Calculated properties

Mo2S4Te2W (space group Cm) | PET-OMat-S+D3(BJ) (machine-learned potential) | shear modulus (Hill average): 35.31 GPa | Young's modulus (Hill average): 88.59 GPa | Poisson's ratio (Hill average): 0.254